Ga2Al4O9 (space group P-3c1) by DFT (r2SCAN) → calculated Eg^dir 5.62 eV